Simulation summary

Ca₂Ti₂S₅O in Fmm2, No. 42; DFT-r2SCAN; volume: 19 Å³/atom